Formula, Symmetry, Case, Functional, Remark, Formation energy E_f [eV]
Hf₂ZrTiSe₈, P3m1, "neutral point defect Vac_Se (site 4 of 8), 36-atom cell, chemical potentials of the pure elements", rVV10, -, 3.44
CdOsF₆, R-3, "neutral point defect Vac_F, 32-atom cell, chemical potentials of the pure elements", r²SCAN+rVV10, doubtful: it includes the strain energy of another functional's geometry, 3.80
Si₂C₃, Cm, "neutral point defect Vac_C (site 3 of 6), 50-atom supercell, Si-rich conditions", rVV10, doubtful: it includes the strain energy of another functional's geometry, 3.74
Mn₄CrO₈, C2/m, "neutral point defect Mnᵢ, 26-atom cell, chemical potentials of the pure elements", OFR2, not the ground state; doubtful: it includes the strain energy of another functional's geometry, -1.51
Ga₂Al₄P₃Sb₃, Pm, "neutral point defect Al_Sb (next to 4 Al), 48-atom cell, chemical potentials of the pure elements", HSE06, doubtful: it includes the strain energy of another functional's geometry, 2.58
Zn₃Se₂Te, P3m1, "neutral point defect Se_Te, 24-atom cell, chemical potentials of the pure elements", LDA, doubtful: it includes the strain energy of another functional's geometry, -0.39
Ta4MoCr, P4/mmm, "neutral Ta-on-Mo antisite, 24-atom cell, from the pure elements", r2SCAN, -, 0.77
AgIn₂, Fm-3m, "neutral point defect Vac_Ag, 24-atom supercell, Ag-rich conditions", HSE06, doubtful: it includes the strain energy of another functional's geometry, 0.49
ZrTi₂VSi₈, Amm2, "neutral point defect Va_Si (next to 4 Si, 2 Ti and 2 V), 36-atom cell, chemical potentials of the pure elements", HSE06, doubtful: it includes the strain energy of another functional's geometry, 0.69
Ta₄SnC₂As, P-6m2, "neutral point defect Sn_As, 32-atom cell, chemical potentials of the pure elements", r²SCAN+SOC, -, 2.07
MgHfPd₂, P6₃/mmc, "neutral point defect Pd_Mg, 32-atom cell, chemical potentials of the pure elements", PBEsol, -, 0.13
Cd₃Hg₃S₅Se, P1, "neutral point defect Sᵢ, 36-atom cell, chemical potentials of the pure elements", WC, doubtful: it includes the strain energy of another functional's geometry, 1.59